Calculated properties

At the r²SCAN level, Sr2Ag5Al3 in Ibam shows an interband ε2 at 0.5 eV of 66, an interband ε2 at 0.75 eV of 63, an interband ε2 at 1 eV of 54, an interband ε2 at 1.25 eV of 37, an interband ε2 at 1.5 eV of 25 and an interband ε2 at 2 eV of 15.
According to r²SCAN, Fe4Co3 in I4/mmm has an interband ε2 at 3 eV of 18 and an interband ε2 at 5 eV of 4.7.
At the r²SCAN level, Sc2FeNiC in P4/mmm shows an interband ε2 at 0.5 eV of 41, an interband ε2 at 0.75 eV of 34, an interband ε2 at 1 eV of 31, an interband ε2 at 1.25 eV of 25, an interband ε2 at 1.5 eV of 15 and an interband ε2 at 2 eV of 15.
According to r²SCAN, Li3Pd in Fm-3m has an interband ε2 at 0.5 eV of 38, an interband ε2 at 0.75 eV of 30, an interband ε2 at 1 eV of 25, an interband ε2 at 1.25 eV of 15, an interband ε2 at 1.5 eV of 11 and an interband ε2 at 2 eV of 8.1.
At the r²SCAN level, MgTiPt4Zn2 in P4/mmm shows an interband ε2 at 3 eV of 17 and an interband ε2 at 5 eV of 9.0.
At the r²SCAN level, Pd3Pt2Au4 in C2/m shows an interband ε2 at 3 eV of 10 and an interband ε2 at 5 eV of 5.0.
According to r²SCAN, W2Mo3 in I4/mmm has an interband ε2 at 3 eV of 24 and an interband ε2 at 5 eV of 27.
At the r²SCAN level, HfTaV4 in F-43m shows an interband ε2 at 3 eV of 18 and an interband ε2 at 5 eV of 10.
At the r²SCAN level, HfTaCr4 in F-43m shows an interband ε2 at 0.5 eV of 15, an interband ε2 at 0.75 eV of 20, an interband ε2 at 1 eV of 26, an interband ε2 at 1.25 eV of 33, an interband ε2 at 1.5 eV of 44 and an interband ε2 at 2 eV of 48.
At the r²SCAN level, Pd6Pt2Bi in C2/m shows an interband ε2 at 3 eV of 12 and an interband ε2 at 5 eV of 5.8.
According to r²SCAN, Sc5Au3 in P63/mcm has an interband ε2 at 3 eV of 12 and an interband ε2 at 5 eV of 6.2.
At the r²SCAN level, ThRu2Ge2 in I4/mmm shows an interband ε2 at 3 eV of 12 and an interband ε2 at 5 eV of 12.
At the r²SCAN level, Sc3Ag4Si4 in Immm shows an interband ε2 at 0.5 eV of 31, an interband ε2 at 0.75 eV of 21, an interband ε2 at 1 eV of 19, an interband ε2 at 1.25 eV of 18, an interband ε2 at 1.5 eV of 19 and an interband ε2 at 2 eV of 24.
At the r²SCAN level, Sr2MgPt3Ge4 in P-4m2 shows an interband ε2 at 0.5 eV of 65, an interband ε2 at 0.75 eV of 40, an interband ε2 at 1 eV of 21, an interband ε2 at 1.25 eV of 19, an interband ε2 at 1.5 eV of 16 and an interband ε2 at 2 eV of 11.
At the r²SCAN level, CrFeRh6 in P4/mmm shows an interband ε2 at 0.5 eV of 181, an interband ε2 at 0.75 eV of 91, an interband ε2 at 1 eV of 71, an interband ε2 at 1.25 eV of 58, an interband ε2 at 1.5 eV of 52 and an interband ε2 at 2 eV of 35.
According to r²SCAN, Ta3Ru in Immm has an interband ε2 at 0.5 eV of 55, an interband ε2 at 0.75 eV of 55, an interband ε2 at 1 eV of 46, an interband ε2 at 1.25 eV of 40, an interband ε2 at 1.5 eV of 38 and an interband ε2 at 2 eV of 31.